First-principles data

metal-insulator-metal stack (amorphous ZrO<sub>2</sub>, TiN(001) electrodes, O excess of 5.2 atoms/nm²), O on N's site (4.3 Å into the electrode from the electrode's outer plane; nearest its centre are O at 0.0 Å, Ti at 2.2 Å and Ti at 2.2 Å) in a stack | PBEsol on r2SCAN geometries (remark: atoms' shifts narrowly missed their lab check; one small model of the interface) | defect-induced initial-state Ti 2p core-level shift averaged over 4 atoms at 2.2 Å from the defect centre, 3rd highest of the 3 groups at that distance: 0.01 eV | defect-induced Ti 2p core-level binding energy shift (initial-state approximation, single atom at 2.2 Å from the defect centre, 2nd highest in value of 3 groups there): 0.12 eV | defect-induced Ti 2p core-level binding energy shift (initial-state approximation, single atom at 2.2 Å from the defect centre, highest-valued of 3 groups there): 0.20 eV | average initial-state N 1s BE shift due to the defect for 10 atoms 3.0 Å from its center: 0.06 eV